Computed values

Calculations on a substitutional Br impurity at the Te site in Pt2S2SeTe (space group Pm, no. 6) (on 1 of 4 sublattice sites) with PBE+D3(BJ) yield a substitutional energy of 0.34 eV.
Calculations on Se substituting for I in a sheet of ZnI2 (1 in 24) with r2SCAN yield a substitutional energy of 1.35 eV.
With PBE, we obtain for a substitutional Zn impurity at the Ag site in NaCl-type AgCl (on 1 of 16 sublattice sites) (remark: doubtful: it includes the strain energy of another functional's geometry) a substitutional energy of 0.06 eV.
Calculations on a substitutional Sn impurity at the Ga site in Zr3Nb2Ga3 intermetallic (space group P63/mcm, no. 193) (on 1 of 12 sublattice sites) with PBEsol yield a substitutional energy of 0.02 eV.
Calculations on Al substituting for Si in Mo3Si (space group Fm-3m) (1 in 8) with PBE yield a substitutional energy of 0.17 eV.
Calculations on a substitutional I impurity at the Te site (site 3 of 3) in a sheet of Hf2Te3S3 (+1% in-plane biaxial strain, 1 in 12 substituted) with PET-OMat-S (machine-learned potential) yield a substitutional energy of -0.02 eV.
Calculations on a substitutional Sb impurity at the Ge site in SnGeS4 (space group I41/a, no. 88) (on 1 of 10 sublattice sites) with revPBE+D3(BJ) (remark: doubtful: it includes the strain energy of another functional's geometry) yield a substitutional energy of 1.59 eV.
With r2SCAN+SOC, we obtain for a substitutional Ta impurity at the Nb site (next to 2 C and 4 N) in Nb2WCN2 (space group Amm2, no. 38) (on 1 of 10 sublattice sites) (remark: doubtful: it includes the strain energy of another functional's geometry) a substitutional energy of -0.03 eV.
With PET-OMat-S (machine-learned potential), we obtain for a substitutional Bi impurity at the Ge site (next to 1 Ge and 3 Sn) in tin germanide SnGe3 (space group R3m, no. 160) (on 1 of 21 sublattice sites) a substitutional energy of 0.71 eV.
Calculations on a substitutional As impurity at the Se site (site 3 of 3) in HfTiSSe3 (space group P3m1, no. 156) (on 1 of 12 sublattice sites) with PET-OMAD-S (machine-learned potential) (remark: doubtful: it includes the strain energy of another functional's geometry) yield a substitutional energy of 1.61 eV.
With r2SCAN, we obtain for a substitutional In impurity at the Pt site in C15 CaPt2 (space group Fd-3m, no. 227) (on 1 of 16 sublattice sites) a substitutional energy of 0.46 eV.
Calculations on a substitutional O impurity at the N site (site 1 of 2) in BN (space group P-6m2, no. 187) (on 1 of 24 sublattice sites) with rVV10 yield a substitutional energy of 1.33 eV.
With r2SCAN, we obtain for a substitutional Zn impurity at the Y site in yttrium aluminum nitride YAlN2 (space group R-3m, no. 166) (on 1 of 7 sublattice sites) a substitutional energy of 4.10 eV.
With rev-vdW-DF2, we obtain for Sb substituting for Sn in TiSnS2Se2 (space group P2/m) (1 in 4) a substitutional energy of 0.31 eV.
With PBEsol, we obtain for a substitutional Ti impurity at the Ta site (12-fold site) in tantalum boride Ta3B4 (space group Immm, no. 71) (on 1 of 15 sublattice sites) a substitutional energy of -1.11 eV.
With LDA, we obtain for a substitutional B impurity at the Si site (next to 1 Ge and 3 Sn) in Si2GeSn (space group R3m, no. 160) (on 1 of 14 sublattice sites) a substitutional energy of 0.67 eV.